1. ordered BeSn0.5Si0.5As2 (I-4, No. 82), substitutional bismuth impurity at the arsenic site, dopant: Bi, 12.5%: HSE calculated widest gap in the density of states around EF 0.868 eV, calculated energy of the lowest unoccupied state relative to the highest occupied state 0.868 eV
2. In2Al4AsSb5 (P1, No. 1): r²SCAN a-axis length 4.380 Å, b 7.233 Å, length of lattice vector c 11.59 Å
3. ordered Cd0.25Hg0.25Zn0.5Te (Amm2, No. 38), neutral tellurium self-interstitial, supercell of 32 atoms: DD-RSH-CAM calculated widest gap in the density of states around EF 0.869 eV, calculated energy of the lowest unoccupied state relative to the highest occupied state 0.869 eV
4. RuCo5Al6 (Cmmm, No. 65): r²SCAN a-axis length 4.034 Å, b 12.11 Å, length of lattice vector c 5.713 Å, mass density 6.635 g/cc, mean NN distance 2.447 Å, closest atom–atom distance 2.438 Å
5. SrZn3Ga (I4mm, No. 107), substitutional tin impurity at the gallium site, substitution level 1/5: HSE substitution energy -0.21 eV
6. Ti2PBi (P63/mmc, No. 194), substitutional tellurium impurity at the phosphorus site, substitution level 1/8: GGA-PBEsol electronic density of states near the Fermi level (within about 0.4 eV) 0.507 states/eV per atom
7. CdZn2STe2 (P3m1, No. 156), neutral cadmium-site vacancy, 24-site supercell, all Δμ = 0 relative to the elemental phases: HSE (remark: doubtful: it includes the strain energy of another functional's geometry) E_f 3.94 eV
8. Sr2BiNbO6 (R3, No. 146), neutral oxygen-site vacancy (4-fold site), 30-site supercell, all Δμ = 0 relative to the elemental phases: DFT-LDA (remark: doubtful: it includes the strain energy of another functional's geometry) E_f 4.91 eV
9. (11-20)-oriented TiRhZn surface (P-3m1, No. 164), 8.7 Å thick layer: r2SCAN+rVV10 work function Φ 4.33 eV
10. Cu6Zn6In (C2/m, No. 12), neutral zinc-site vacancy (site 1 of 3), supercell of 26 atoms: HISS electronic density of states near the Fermi level (within about 0.4 eV) 0.210 states/eV per atom
11. (110)-oriented Ba2ZnSn surface (Fm-3m, No. 225), 8.7 Å thick layer: MACE-MPA-0+D3(BJ) (machine-learned potential) surface energy 0.59 J m⁻²
12. ordered Zr3Se1.5S0.5 (Amm2, No. 38): GGA-PBEsol bulk elastic modulus 82 GPa
13. Nb3NiSe6 (P6322, No. 182), substitutional cobalt impurity at the nickel site, substitution level 1/4: GGA-PBEsol (remark: not the ground state) electronic density of states near the Fermi level (within about 0.4 eV) 0.601 states/eV per atom, DOS spin polarization near EF -1.92 %, net spin magnetization integrated over the cell 3.662 μ_B, largest single-site spin moment (m_max) 0.613 μ_B
14. Mn2Fe2Co3 (I4/mmm, No. 139): GGA-PBEsol net magnetization 1.71 μB/atom
15. MnFe2MgN (P4/mmm, No. 123): HSE calculated electronic band gap 0.00 eV
16. Nb2CoIrPb2 (P-4m2, No. 115): GGA-PBEsol bulk elastic modulus 165 GPa